| crystal | space group | theory | result |
|---|---|---|---|
| Hf2GaC | P63/mmc | SevenNet-0 (machine-learned potential) | elastic constant C44 48.35 GPa; Poisson's ratio (Hill average) 0.320; longitudinal speed of sound in a polycrystal 4.177 km/s; transverse speed of sound in a polycrystal 2.150 km/s; elastic Debye temperature 280.5 K |
| ordered In$_{0.6}$Ga$_{0.4}$As$_{0.8}$Sb$_{0.2}$ | R3m, no. 160 | optPBE-vdW | elastic constant C44 22.08 GPa; Poisson's ratio (Hill average) 0.268; Vickers hardness (empirical estimate) 3.829 GPa; longitudinal speed of sound in a polycrystal 3.927 km/s; transverse speed of sound in a polycrystal 2.211 km/s; elastic Debye temperature 238.4 K |
| CdScSe$_{2}$ | P4/mmm, no. 123 | PET-OMat-S (machine-learned potential) | elastic constant C44 9.03 GPa; Poisson's ratio (Hill average) 0.345 |
| InGa$_{2}$B$_{2}$As$_{5}$ | R3m, no. 160 | PBEsol | elastic constant C44 43.18 GPa; Poisson's ratio (Hill average) 0.260; Vickers hardness (empirical estimate) 6.797 GPa; longitudinal speed of sound in a polycrystal 5.058 km/s; transverse speed of sound in a polycrystal 2.880 km/s; elastic Debye temperature 351.6 K |